Compound, System, Theory, Remark, Coating-induced work function change Δφ from the vacuum level shift under flat-band conditions [eV]
bare rutile TiO2(110), "ordered monolayer of the thiol C7H8S (R-SH → RS* + H*, R = benzyl, H* on a surface anion), 5.23 molecules per nm², 2 per cell", r2SCAN+rVV10 on rev-vdW-DF2 geometries, "this kind of calculation missed its lab check; sensitive to the slab's thickness; such changes were mostly too negative; not every molecule is bonded to the surface; protons moved, so the layer isn't quite the equation's product", -1.55
uncoated AlN(101̄0) substrate, "ordered monolayer of the phosphonic acid C11H26NO3P (R-PO(OH)2 → RPO3H* + H*, R = 11-aminoundecyl, H* on a surface anion), grafting density 3.24 molecules/nm², 1 per simulation cell", BEEF-vdW on rev-vdW-DF2 geometries, "this kind of calculation missed its lab check; such changes were mostly too negative; protons moved, so the layer isn't quite the equation's product", 0.22